Calculated properties

* RhIn₂ in Cmc2₁, uniaxial [001] strain of +3%: MS-B86bl calculated band gap E_g 0.00 eV
* Cr2S3Se in P3m1, at 4 GPa: LDA (remark: doubtful: the gap is so narrow that the bands may be crossed or inverted) calculated band gap E_g 0.06 eV
* 3R-moly disulfide in R3m, at 1 GPa: optPBE-vdW calculated band gap E_g 0.93 eV
* TiS (titanium monosulphide) in Cmcm: PBEsol calculated band gap E_g 0.00 eV
* macedonite (lead(II) titanate): HSE06 calculated band gap E_g 2.98 eV
* AgSc4Zr in P4/mmm: HSE12s calculated band gap E_g 0.00 eV
* Sc₂HfP₂ in Immm: PBEsol calculated band gap E_g 0.00 eV
* Zr₂VIn in P4/mmm: HSE06 calculated band gap E_g 0.00 eV
* AlTe (aluminium monotelluride) in Fm3̄m, uniaxially strained by +1.5% along [001], zero transverse strain: HSE06 calculated band gap E_g 0.00 eV
* Na₂SrSe₂ in P3̄m1: PBEsol calculated band gap E_g 2.33 eV
* SrCuSbF in P4/nmm: HSE06 calculated band gap E_g 0.00 eV
* ordered NaCl₀.₅I₀.₅ in I4̄2d: HSE06 calculated band gap E_g 4.72 eV
* CsHBrI in Pm: HSE06 calculated band gap E_g 4.88 eV
* MgC₂ (magnesium dicarbide) in P4₂/mnm: evGW@r2SCAN calculated band gap E_g 5.19 eV
* MgHfCoGa in F4̄3m: HSE06 calculated band gap E_g 0.00 eV
* Co₂HfSi₂ in I4/mmm, shear strain of +1.2% between the [100] and [001] directions: LDA (VWN) calculated band gap E_g 0.00 eV